Calculated properties

PBEsol on HSE06 geometries gives an Al dopant on a Ga site paired with a B dopant on a Ga site (AlGa–BGa) in wurtzite gallium nitride (q = +1, S = 1/2, approximate Cs symmetry) a combined contribution of all aluminum atoms to the net spin magnetisation of 0.00 electrons, a combined contribution of all boron atoms to the net spin magnetisation of 0.00 electrons, a combined contribution of all gallium atoms to the net spin magnetisation of 0.00 electrons and a combined contribution of all nitrogen atoms to the net spin magnetisation of 0.99 electrons.
PBEsol + non-self-consistent spin-orbit coupling on rescaled r2SCAN geometries predicts that a free-standing 1.09 nm thick (0001) film of tantalum disilicide (P6222, No. 180) (5-monolayer film, J ∥ [10-10], 300 K) (remark: not checked against measurements) has a ballistic conductance per unit width at E − E_F = -0.2 eV of 6.38 G₀/nm, a ballistic conductance per unit width at E − E_F = -0.1 eV of 6.68 G₀/nm, a ballistic conductance per unit width at E − E_F = +0.1 eV of 8.03 G₀/nm and a ballistic conductance per unit width at E − E_F = +0.2 eV of 7.30 G₀/nm.
G0W0@ωB97X-D3(BJ)//ωB97X-D3(BJ) gives gaseous Fe(acac)2 (name: bis(acetylacetonato)iron) (remark: not checked against measurements) an E_B of occupied level 31 (numbered from the HOMO, degenerate levels grouped) of 16.3 eV, an E_B of occupied level 32 (numbered from the HOMO, degenerate levels grouped) of 16.6 eV, an E_B of occupied level 33 (numbered from the HOMO, degenerate levels grouped) of 17.5 eV, an E_B of occupied level 34 (numbered from the HOMO, degenerate levels grouped) of 17.8 eV, an E_B of occupied level 35 (numbered from the HOMO, degenerate levels grouped) of 19.2 eV and an E_B of occupied level 36 (numbered from the HOMO, degenerate levels grouped) of 22.5 eV.
PBEsol predicts that Zn0.67Mg0.33O in the flat-layer P6_3/mmc-type hexagonal structure (planarity imposed), cation sites 8.33% occupied by Al and 4.17% vacant for charge neutrality (fully relaxed Zn26Mg16Al4O48 supercell, one special quasi-random structure) (remark: not checked against measurements) has a total energy relative to the wurtzite structure of 13.6 meV per formula unit.
r2SCAN on HSE06 geometries predicts that Ti on Zr's site next to interstitial F in monoclinic ZrO2 (P21/c) (charge -2, spin 1/2, about C1 symmetry) has a combined contribution of all fluorine atoms to the net spin magnetisation of 0.00 electrons, a combined contribution of all oxygen atoms to the net spin magnetisation of 0.08 electrons, a combined contribution of all titanium atoms to the net spin magnetisation of 0.87 electrons and a combined contribution of all zirconium atoms to the net spin magnetisation of 0.05 electrons.
HSE06 gives V_As + F near the Al2O3/In0.5Ga0.5As(001) interface with cation termination (depth 2.0 Å in In0.5Ga0.5As from interface 1, upper cation-terminated In0.5Ga0.5As(001)/Al2O3 interface) (remark: one site in one model) a spin-only total magnetic moment of the supercell, charge state +2 of 0.00 μB, a shortest bond length of the F atom, to Ga, charge state +2 of 1.923 Å and a q_IAO(F), charge state +2 of -0.53 e.
r2SCAN on HSE06 geometries gives a Cr dopant on a Si site (CrSi) in zinc-blende SiGe (F-43m, No. 216) (an ordered alloy, charge 0, spin 1, about Td symmetry, nucleus: Ge with 4 Si at 2.40 Å, 6.05 Å from the atom with the most spin, mean of 12 alike) (remark: may be spin-contaminated) a Voronoi spin population of the atom of -0.015 electrons.
r²SCAN gives substitutional potassium on an ruthenium site in a-Ru46W28N26 (sample mean, one value per site) (remark: a learned potential made the glass) a Bader charge of K of 0.56 e, a V_Bader(K) of 12.8 Å3, an atomic magnetic moment of K of 0 μB and a separation of the potassium atom from its closest neighbor of 2.39 Å.
optB88-vdW//rev-vdW-DF2 gives atomic Rh adsorbed on Si-terminated MnP-type RhSi(011) (axes b < a < c) precovered with 15.2 Si per nm² (A = 1.58 nm²) (remark: the same calculation in rev-vdW-DF2 missed its lab check on clean surfaces) a formation energy with solid elemental Rh as reference of -0.53 eV and a weakening of adsorption relative to the clean surface (positive if weaker) of -1.18 eV.
r²SCAN gives an O atom (bonded to 4 Zn; 2.92 Å from the defect) at interstitial H (charge -1; as a hydroxyl; nearest metals Zn at 2.3 Å, Zn at 2.5 Å, Zn at 2.5 Å, Zn at 2.6 Å and Ga at 2.9 Å) in amorphous indium gallium zinc oxide with an atomic ratio of In:Ga:Zn = 1:1:4 (remark: not checked against measurements; a learned potential made the glass; it may ionize in a larger cell; metals trap two of the electrons, and in HSE06 such forms are almost never as stable as charge +1; includes a lasting rearrangement of the glass; without the cell's charged background, about 0.2 eV higher per unit of positive charge; with the core hole its sign may differ) an initial-state O 1s core-level shift (CLS) from the mean O binding energy in the defect-free film of 0.17 eV and an initial-state O 1s core-level shift (CLS) from the same atom's binding energy in the pristine structure of -0.09 eV.
PBEsol gives the band of the C-C stretch of CH bonded to two C and Ru (mixed with the bend of CH bonded to two C and Ru; the higher in wavenumber of 2 such; 2 modes per cell) at the reacting site after the step Si-H* + RuCp2 → Si-Ru(C5H5)* + CpH on H-terminated Si(100)-(2×1) (one H per dimer atom) (simulation cell of 1.2 nm²) (remark: not checked against measurements; the product may have lower forms) an infrared intensity per cell for polarization perpendicular to the surface of 0.9 km/mol.
r2SCAN on r2SCAN+rVV10 geometries gives a C atom (in C5H7CuO2; bonded to H and 2 C) of the adsorbed product of the step Cu(acac)2 → Cu(acac)* + acac* on bare Ir(111) (coverage 0.98 per nm²) (remark: the product may have lower forms) a C Bader charge (ground state) of 0.11 e.
r2SCAN on r2SCAN+rVV10 geometries predicts that an N atom (bonded to 2 C and Al) of intact adsorbed Al(NMe2)3 on clean CoSi2(111) surface with Si–Co–Si trilayer termination (surface concentration Γ = 0.91 nm⁻²) has a N Bader charge (ground state) of -1.49 e.
B3LYP-D4/C-PCM with no outer waters predicts that [Sn(C3H3O4)(H2O)3]⁺(aq) (distorted seesaw, singlet, ligand bound by 1 carboxyl O, protonated at carboxyl O; ligand, in any protonation state: malonate) has a Sn–O(carboxyl) distance of 2.276 Å, a min. Sn–water bond length of 2.280 Å and a largest Sn–O_w bond distance of 2.572 Å.
r2SCAN ΔSCF gives Nb on Hf's site next to Y on Hf's site in monoclinic HfO2 (P21/c) (charge 0, atom: O with 1 Nb at 1.89 Å, 1 Hf at 2.17 Å and 1 Y at 2.24 Å, 1.9 Å from the defect) (remark: such values missed their lab check) an O 1s core-level shift relative to the same site in the perfect crystal of 0.17 eV, an O 1s binding energy minus its site-averaged value in the defect-free lattice of -0.08 eV, an initial-state contribution to the O 1s core-level shift relative to the same site in the perfect crystal of 0.43 eV and a screening contribution to the O 1s binding-energy shift with respect to the corresponding site in the pristine crystal of -0.26 eV.
r2SCAN + Kubo-Greenwood on PBEsol geometries predicts that Co20Si80 (amorphous) (melt-quenched, ferromagnetic initial moments, static lattice) (remark: the same calculation in PBEsol missed its lab check on glasses; such Si-rich glasses come out far too low; not fully relaxed; this functional tends to overestimate metals' moments; a learned potential made the glass) has a residual resistivity of the spin channel parallel to the starting moments of 450 μΩ cm and a residual resistivity of one spin channel alone, spin antiparallel to the starting moments of 460 μΩ cm.
rev-vdW-DF2 predicts that CH3CH(CH3)OH adsorbed on a Ru(0001) slab already carrying 3.1 Me-amd per nm² (1.59 nm² cell, Me-amd: N,N'-dimethylacetamidinate) has a net charge of the adsorbed species by Bader analysis of -0.01 e, a work function change upon adsorption, ΔΦ of -0.01 eV and a largest harmonic frequency of the adsorbed species of 3637 cm⁻¹.
DLPNO-CCSD(T)/CBS//B3LYP-D4 plus ωB97M-V/SMD solvation predicts that the aqueous scission of the silicon–oxygen bond in Si(OSiH3)2F-OSiH3 (a molecular model for SiO2) by HF in the presence of H3O⁺ (with 3 extra water molecules treated explicitly, 1 mol L⁻¹ preassembled etchant, via an associative pathway) (remark: this method missed its lab check; in ωB97M-V/SMD it lies below a neighboring minimum, so is no barrier from that side) has a Gibbs energy ΔG of transition state 2 (transfer of hydrogen) relative to the infinitely separated reactants at 25 °C of 60.7 kJ mol⁻¹.
binary-encounter-Bethe (BEB) theory on G0W0 levels//ωB97X-D3(BJ) gives gaseous PH2(NMe2) (name: (dimethylamino)phosphine) (remark: not checked against measurements) an electron-impact ionisation rate coefficient for Maxwellian electrons at kT = 2 eV of 4.2e-16 m³/s, an electron-impact ionisation rate coefficient for Maxwellian electrons at kT = 3 eV of 3.1e-15 m³/s, an electron-impact ionisation rate coefficient for Maxwellian electrons at kT = 5 eV of 1.9e-14 m³/s and an electron-impact ionisation rate coefficient for Maxwellian electrons at kT = 10 eV of 9.4e-14 m³/s.
harmonic transition-state theory on RPBE//rev-vdW-DF2 predicts that the reaction Ru(tmm)(CO)3* → Ru(tmm)(CO)2* + CO* on Al-terminated RuAl(100) precovered with 6.2 CH3 per nm² (1.61 nm² cell, tmm: trimethylenemethane) (remark: DFT didn't follow the whole path; may be too fast, as any rise to the separated fragments isn't counted) has a log10 γ (reaction probability per gas-phase collision with the surface, no blocking by the layer, 300 °C) of -41.9.
PBEsol predicts that an uncharged 180° domain wall in an SnS-type monolayer of Sn2STe (Sn and S above, Sn and Te below) (started between two rows, two walls per 6 cells) (remark: not checked against measurements; the wall may be at a saddle, and functionals differ widely) has a domain wall energy (negative if stripe domains are favored) of 25.99 meV/Å and a maximum polar displacement between domain walls normalized to the single-domain value of 0.95.
ωB97X-D3(BJ) gives the gas-phase formation of WH2Cl4 and AlH2Cl from WHCl5 and AlH3 via ligand exchange an interatomic distance R(W-H) of the newly created bond in the first product of 1.66 Å, a W–H Mayer bond order in the first product (new bond) of 0.90, a Hirshfeld charge of W in the first product of 0.48 e, a new Al–Cl bond length in the second product of 2.10 Å, a Mayer bond order of the new Al-Cl bond in the second product of 1.18 and a charge on the aluminum centre in the second product by Hirshfeld partitioning of 0.52 e.
PBEsol predicts that the band of the bend of OH bonded to Hf and La (mixed with the bend of OH bonded to three La; one mode per cell) at the reacting site after the step O-HfCl3* + H2O → O-HfCl2(OH)* + HCl (earlier: HfCl4 binds at O-H and loses Cl as HCl) on hydroxylated h-La2O3(0001) (10.0 OH nm⁻²) (simulation cell of 1.2 nm²) (remark: such values missed their lab check in r2SCAN+rVV10; one of several forms of this termination; the product may have lower forms; less sure, as it couples to atoms that were held) has a harmonic wavenumber of 629 cm⁻¹.
HSE06 gives vanadium (V, which isn't a vacancy) on Si's site in Si2N2O (Cmc21) (net spin 1 μB at charge 0 and 2 μB at charge -1) (remark: such energies were too low in their lab check) a vertical emission energy for radiative electron capture at charge state 0 of 2.37 eV, a vertical optical ionization energy, electron to the conduction band, initial charge state -1 of 4.25 eV, a vertical PL energy, valence band hole captured by the defect at q = -1 of 2.34 eV and a vertical photoionisation energy for hole release from charge state 0 of 4.23 eV.
HSE06 on r2SCAN geometries predicts that GaP (F-43m) with Se on 3.12% of the P sites (7.7×10²⁰ cm⁻³) (periodic array of neutral dopants, at the undoped r2SCAN lattice, no spin-orbit coupling) (remark: this method missed its lab check; the sampled k-points may miss some valleys) has an optical effective mass of the undoped host with the same number of electrons added in a jellium background of 0.418 m₀ and an unscreened plasma energy ħω_p of the undoped host at the same electron density in jellium of 1.60 eV.
LAK with a full core hole on r2SCAN geometries predicts that an O atom (neighbours Ga at 1.88 Å (which has 4 O), Zn at 2.14 Å (4 O), In at 2.14 Å (5 O), In at 2.18 Å (6 O); 2.6 Å from the defect) at an O vacancy (charge 0; the missing O was bonded to 2 In and 2 Zn; nearest metals Zn at 1.4 Å, Zn at 1.5 Å, In at 2.4 Å, In at 2.6 Å and Zn at 3.6 Å) in amorphous indium gallium zinc oxide with an atomic ratio of In:Ga:Zn = 3:1:1 (broadened by 1 eV, energy scale aligned to the experimental peak of ZnO) (remark: not checked against measurements; a learned potential made the glass) has an O K-edge σ_abs at peak 1 of 2 of 1.17 Mb and an O K-edge absorption cross section at the 2nd of 2 peaks of 0.78 Mb.
B2GP-PLYP-D3(BJ)//ωB97X-D3(BJ) gives gaseous MoCl(NCMe) (name: (acetonitrile)chloromolybdenum) (remark: not checked against measurements) a vertical photodetachment energy of the anion in its rearranged form of 1.88 eV.
r2SCAN+rVV10 predicts that Ge solute at the Cu(111)∥BLG coincidence-lattice interface (one solute per 0.66 nm² of interface, 12:13 surface-cell match, rotation angle 16.1°, graphene under -1.5% and -1.5% in-plane strain) (remark: not checked against measurements; an idealized interface, with no sites tried inside the graphene) has a free-surface segregation energy from a substitutional site in bulk Cu (negative if bound) (solute on the graphene fracture surface) of 3.58 eV.
HSE06 on r2SCAN geometries predicts that a Ga atom (bonded to 4 O; 3.21 Å from the defect) at an O vacancy (charge +2; the missing O was bonded to 1 In, 1 Ga and 1 Zn; nearest metals Zn at 2.5 Å, In at 2.8 Å, Ga at 2.9 Å, Ga at 3.2 Å and Zn at 3.3 Å) in amorphous indium gallium zinc oxide with an atomic ratio of In:Ga:Zn = 1:2:1 (remark: such values missed their lab check; a learned potential made the glass) has a ⁷¹Ga NMR quadrupolar coupling parameter C_Q of 13.2 MHz.
PBEsol on r2SCAN geometries predicts that an extra Rh atom in amorphous SiOₓ with x = 1.5 (charge +1, Fermi level at mid-gap, mean over cells' lowest sites) (remark: not checked against measurements; the glass is a bond-switching model; the glass settled further in some cells) has a solution energy with respect to elemental bulk Rh of 1.69 eV and an incorporation energy relative to an isolated Rh atom of -4.98 eV.
r2SCAN-D4/SMD//B3LYP-D4 gives the aqueous cleavage of the Si-C bond of SiF3-CH2SiH3 (a cluster model of SiC or SiCO) by OH⁻ with N(CH3)4⁺ (with 3 extra water molecules treated explicitly, 1 mol L⁻¹ preassembled etchant, via an associative pathway) (remark: this method missed its lab check) a ΔG of the reactant complex vs. separated reactants (25 °C) of 22.0 kJ mol⁻¹, a Gibbs free energy of the intermediate (adduct) relative to the separated reactants at 25 °C of -55.4 kJ mol⁻¹, a free-energy barrier height of TS2 vs. free reactants (Si–O made, Si–C broken, H transferred), 25 °C of 68.8 kJ mol⁻¹ and a ΔG_PC relative to isolated reactants (T = 25 °C) of -144.7 kJ mol⁻¹.
RPBE predicts that an N dangling bond (backed by three Ga) near the interface of SiO2 on the polar faces of Al0.25Ga0.75N (0.9 Å into the Al0.25Ga0.75N from interface 2, the N face, (000-1), of Al0.25Ga0.75N against SiO2, total charge 0, reaction: N-H + H′2 → N-H′ + HH′) (remark: one path at one site in one model; not checked against measurements) has an energy of the reaction's starting structure, taking the isolated uncharged passivated site plus H2 in vacuum as zero of 0.18 eV, a relative energy of the transition structure (zero: neutral passivated defect alone + gaseous H2) of 2.84 eV and a relative energy of the final state (zero = neutral passivated site alone + H2 gas) of 0.18 eV.